Calculated properties

| compound | space group | system | method | remark | result |
|---|---|---|---|---|---|
| L12 Ru₃Nb | Pm3̄m | point defect Au_Ru, 1-in-24 replacement | PET-MAD-S 1.6 (machine-learned potential) | - | ΔE_sub -0.13 eV |
| orthorhombic ZnBeTe₂ | Pmc2₁ | - | mTASK | - | theoretical band-gap energy 2.71 eV |
| orthorhombic BiF₂Cl | Cmcm | (001)-oriented surface, film 14.3 angstroms in thickness | PET-MAD-S 1.6 (machine-learned potential) | - | surface formation energy 0.35 J m⁻² |
| monoclinic HgCdZn₂TeSe₃ | Cm | - | r2SCAN meta-GGA | - | heat of formation -0.60 eV per atom |
| Au3Cu | Pm-3m | Hf substituting for Au, 1 in 24 | N12 | doubtful: it includes the strain energy of another functional's geometry | ΔE_sub -0.93 eV |
| monoclinic GaAlIn₂S₄ | C2 | - | HSE06 hybrid DFT | - | cell volume per atom 25.7 Å³/atom |
| tetragonal YCa₃ | P4/nmm | point defect V_Ca (q = 0) (site 2 of 3), 32-atom host supercell | r2SCAN meta-GGA | - | average outward movement of the atoms coordinating the defect site -0.038 Å; maximum host-atom displacement Δr_max 0.091 Å |
| orthorhombic Sn₄CoSc | Fmmm | point defect Fe_Co, 1-in-4 replacement | r2SCAN meta-GGA | doubtful | spin polarization P close to the Fermi level 0.64 %; total magnetic moment per cell 0.909 μ_B; maximum local spin moment 2.319 μ_B |